* reaction Mo(acac)3(g) + 9 O2(g) → Mo(s) + 9 CO2(g) + 6 CO(g) + 21/2 H2(g), acac: acetylacetonate: RPBE//rev-vdW-DF2 (remark: this method missed its lab check, putting depositions too far uphill) ΔEel for the reaction -26.33 eV, Gibbs free energy change at 200 °C for gaseous reactants and products each at 1 bar -38.30 eV, Gibbs free energy change at 300 °C for gaseous reactants and products each at 1 bar -40.33 eV, Gibbs free energy change at 400 °C for gaseous reactants and products each at 1 bar -42.38 eV
* deposition of solid Rh from gaseous RhF6 and CH3CH2OH by RhF6 + 3 CH3CH2OH → Rh + 3 CH3CHO + 6 HF, with all other species gaseous: rev-vdW-DF2 (remark: this method missed its lab check, putting depositions too far uphill) ΔEel for the reaction -4.65 eV, Gibbs free energy change at 200 °C for gaseous reactants and products each at 1 bar -8.58 eV, Gibbs free energy change at 300 °C for gaseous reactants and products each at 1 bar -9.31 eV, Gibbs free energy change at 400 °C for gaseous reactants and products each at 1 bar -10.04 eV
* reaction Ru(cymene)(chd)(g) + CH3OH(g) + 33/2 O2(g) → Ru(s) + 17 CO2(g) + 13 H2(g), chd: 1,3-cyclohexadiene, cymene: p-cymene: r2SCAN+rVV10//rev-vdW-DF2 (remark: this method missed its lab check, putting depositions too far uphill) ΔEel for the reaction -61.60 eV, Gibbs free energy change at 200 °C for gaseous reactants and products each at 1 bar -69.84 eV, Gibbs free energy change at 300 °C for gaseous reactants and products each at 1 bar -71.14 eV, Gibbs free energy change at 400 °C for gaseous reactants and products each at 1 bar -72.49 eV